First-principles data

Formula & Space group & System & Theory & Result & measured \\
\hline
Nb$_{2}$Co & I4/mcm & (101) face, slab thickness = 9.6 Å & HISS+SOC & density of states within about 0.2 eV of the Fermi energy 0.691 states/eV per atom & - \\
InGa4Bi & P6/mmm & (11-20) surface, 11.8 Å film & PBEsol+D3 & work function Φ 4.18 eV & - \\
2H-MoSe$_{2}$ & - & Ir incorporated on the Mo sublattice, 1 out of 8 & DFT (r2SCAN) & theoretical maximum bandgap in the neighbourhood of the Fermi energy 0.382 eV; theoretical energy gap between occupied and unoccupied states 0.000 eV & undoped MoSe2 (layer-type, P63/mmc): band gap 1.1 eV \\
Bi$_{2}$Pd & Fm$\bar{3}$m & neutral Bi vacancy defect, 24 atoms/cell & SCAN & density of states within about 0.4 eV of the Fermi energy 0.443 states/eV per atom & - \\